DFT results

Calculations on pyrite-type cobalt ditelluride with DFT (LDA) yield a density of states within about 0.4 eV of the Fermi energy of 0.713 states/eV per atom.
Calculations on cesium trifluoride (CsF3) (space group R-3m, No. 166) with RPA@r²SCAN yield an E_f of -1.50 eV atom⁻¹.
With DFT-PBEsol, we obtain for Pb5CdS5Se (space group P3m1, No. 156) (-1% [0001] uniaxial strain) a calculated band gap E_g of 0.28 eV.
With DFT-r2SCAN, we obtain for ordered Mg0.2Zn0.8S (space group R3m, No. 160) a lowest optical phonon frequency at Γ (imaginary shown as negative) of 45.05 cm⁻¹, an orientation-averaged phonon thermal conductivity at 300 K of 18.57 W/(m K), a lattice contribution to the thermal conductivity normal to the c axis at 300 K of 21.04 W/(m K) and a directionally averaged lattice thermal conductivity at 300 K without isotope scattering of 19.52 W/(m K).